DFT results

| compound | space group | case | theory | remark | result | measured |
|---|---|---|---|---|---|---|
| Co₄Si | No. 87 | - | PBEsol+DMFT | - | largest long-lived d-shell local moment in the paramagnetic state 0.478 μ_B; max. instantaneous d moment 1.501 μ_B; quasiparticle mass enhancement factor m*/mb 1.814 | - |
| CsCl₃ | No. 166 | - | HSE06 | - | mean atomic volume 34 Å³ per atom | - |
| Ga₂BiPO₈ | No. 65 | - | SevenNet-0 (machine-learned potential) | - | mean atomic volume 11 Å³ per atom | - |
| ZnCdP₄ | No. 7 | - | PBEsol | - | E_form -0.2 eV/atom | - |
| Ge₂As₂Te₅ | No. 164 | -0.8% biaxial strain in the (10-10) plane | rVV10 | - | lowest ω_opt(Γ) (< 0 if imaginary) -80.01 cm-1 | - |
| TaTiW₂ | No. 10 | - | PBEsol | - | bulk elastic modulus 235 GPa | - |
| Sc₃Pt₂Ga | No. 123 | - | r²SCAN | - | mass density 9.150 g/cm3; mean nearest-neighbor separation 2.842 Å; lattice constant a 3.361 Å; c 9.555 Å; Ga-site bond length averaged over the 14 nearest neighbours 3.067 Å | - |
| Cd3HgS2Te2 | R3m | - | r²SCAN | - | mass density 5.899 g/cm3; mean nearest-neighbor separation 2.652 Å; lattice constant a 4.399 Å; c 43.20 Å; average distance from the Hg site to its first coordination shell 2.561 Å | - |
| KHS (potassium bisulfide) | No. 160 | - | r²SCAN | - | mean atomic volume 23 Å³ per atom | - |
| GaBr₂I | No. 12 | - | TASK | - | average electron effective mass 0.61 m_e | - |
| In₃AlNP₃ | No. 8 | +1.8% shear strain between [001] and [010] | r²SCAN+D3(BJ)-ATM | - | strain energy Es 0.902 meV per atom; shear stress 0.765 GPa | - |
| LuNaSSe | No. 166 | - | r²SCAN | - | hole effective mass (harmonic mean over directions) 1.205 m_e | - |
| GeC (germanium carbide) | No. 166 | -1% biaxial strain in the (0001) plane | HSE12s | - | calculated minimum vertical band gap 2.954 eV | - |
| Pd₄CuGaP | No. 123 | - | PBEsol | - | lowest ω_opt(Γ) (< 0 if imaginary) 87.60 cm-1; phonon contribution to the basal-plane electrical resistivity at 300 K 13.04 μΩ·cm; 300 K lattice-scattering resistivity along c 9.786 μΩ·cm; EPC constant λ 0.275; electron mean free path at 300 K 13.09 nm | - |
| Cd₄Co | No. 87 | +1.5% biaxial strain in the (001) plane | PET-OMat-S (machine-learned potential) | without LO-TO splitting | ω_max(Γ) 190 cm-1 | - |
| K₂MoO₂S₂ (potassium dithiomolybdate) | No. 15 | - | HSE06 | - | calculated minimum vertical band gap 3.260 eV | - |
| PbAg₂SiS₃Se | No. 1 | - | HISS | - | mean atomic volume 24 Å³ per atom | - |
| Ta2Nb | C2/m | - | HSE06 | - | calculated band-gap energy 0.0 eV | - |
| Y₂NBi | No. 129 | - | optB86b-vdW | - | N(E) within ~0.2 eV of EF 0.103 states/eV per atom | - |
| TiAg₃ | No. 139 | - | WC | - | net magnetic moment μ 0.2 μB per atom | - |
| Cs₂Pd₂PtSe₄ | No. 69 | +1.5% biaxial strain in the (010) plane | r²SCAN | without LO-TO splitting | ω_max(Γ) 236 cm-1 | - |
| CdAg | R-3m | - | HISS | - | N(E) within ~0.2 eV of EF 0.240 states/eV per atom | - |
| Ba₈Sb₃P | No. 38 | - | TM | doubtful: it includes the strain energy of another functional's geometry | E_mix (ref. Ba₂Sb and Ba₂P, both I4/mmm) 14.92 meV per atom | - |
| Ti6ZnSn | Pm-3 | - | SCAN | - | E_form -0.2 eV/atom | - |
| CdPbSeTe | No. 156 | at 3 GPa | HSE06+D3(BJ) | - | mean atomic volume 29 Å³ per atom | - |
| Ca₂La₂Zn | No. 63 | - | SevenNet-0 (machine-learned potential) | - | E_form -0.1 eV/atom | - |
| Mg3HgO4 | P4/mmm | - | PBEsol | - | c33 170.9 GPa; c44 61.04 GPa; Poisson's ratio (Voigt–Reuss–Hill average) 0.317; polycrystalline longitudinal sound velocity 5.908 km/s; transverse acoustic velocity vT in polycrystalline form 3.055 km/s; Debye temperature ΘD from the average sound velocity 457.0 K | - |
| Ti2BP | P63/mmc | - | PBEsol | - | ρ(300 K) 16 μΩ·cm | - |
| BiNbO4 | I41/a | - | r²SCAN | - | calculated band-gap energy 3.2 eV | BiNbO4 (phase not stated): band gap = 2.6 eV |
| AlBP₂ | No. 8 | - | HSE06 | - | calculated band-gap energy 1.3 eV | - |
| Sc₃ZnO | No. 176 | - | PBEsol | - | E_form -1.4 eV/atom | - |
| Zn2SnO4 | I-42d | - | HLE17 | - | calculated band-gap energy 2.2 eV | - |